r2SCAN+rVV10 run on hydroxylated (101) face of α-cristobalite SiO2 with 4.9 OH nm⁻² present as single silanols, band of the bend of CH bonded to two C and Hf (the 2nd highest in wavenumber of 6 such; 2 modes per cell) at the reacting site after the step O-H* + HfCp2Me2 → O-Hf(C5H5)2Me* + CH4, supercell cross-section 1.6 nm² (remark: not checked against measurements; the product may have lower forms) finished: infrared intensity (per cell, field normal to the surface) = 0.2 km/mol